Computed values

When the reaction MeCpH* → (MeCp)* + H* on Rh(211) (MeCpH: 1-methylcyclopentadiene) is calculated with harmonic transition-state theory on rev-vdW-DF2 (remark: this method missed its lab check on barriers), the log10 of the rate constant of the forward reaction in s⁻¹ at 200 °C is 7.6, the log10 of the rate constant of the forward reaction in s⁻¹ at 300 °C is 8.5, the log10 of the rate constant of the forward reaction in s⁻¹ at 400 °C is 9.2, the log10 of the reverse reaction rate per site in s⁻¹ at unit coverages and 300 °C is 4.8 and the reactive sticking coefficient at 300 °C (log10) is 0.0.

We ran harmonic transition-state theory on RPBE//rev-vdW-DF2 on splitting of CH3C(O)NC* into co-products CH3CO* and CN* on the (111) face of iridium and found that its log10 of the rate constant of the forward reaction in s⁻¹ at 200 °C is -1.7, its log10 of the rate constant of the forward reaction in s⁻¹ at 300 °C is 0.7, its log10 of the rate constant of the forward reaction in s⁻¹ at 400 °C is 2.4 and its log10 of the reverse reaction rate per site in s⁻¹ at unit coverages and 300 °C is 2.9.

We ran harmonic transition-state theory on optB88-vdW//rev-vdW-DF2 on the reaction CH3CH* → CH3* + CH* on Ru(0001) (remark: the same calculation in rev-vdW-DF2 missed its lab check on barriers) and found that its log10 of the rate constant of the forward reaction in s⁻¹ at 200 °C is 3.3, its log10 of the rate constant of the forward reaction in s⁻¹ at 300 °C is 5.0, its log10 of the rate constant of the forward reaction in s⁻¹ at 400 °C is 6.2 and its log10 of the reverse reaction rate per site in s⁻¹ at unit coverages and 300 °C is 0.9.

When the reaction MoF* + H* → Mo* + HF* on Mo(110) is calculated with harmonic transition-state theory on r²SCAN+rVV10//rev-vdW-DF2 (remark: the same calculation in rev-vdW-DF2 missed its lab check on barriers; the saddle is only one stage's, and another may be higher; DFT didn't follow the whole path), the log10 of the forward reaction rate per site in s⁻¹ at unit coverages and 200 °C is -8.8, the log10 of the forward reaction rate per site in s⁻¹ at unit coverages and 300 °C is -4.8, the log10 of the forward reaction rate per site in s⁻¹ at unit coverages and 400 °C is -2.0 and the log10 of the reverse reaction rate per site in s⁻¹ at unit coverages and 300 °C is 12.1.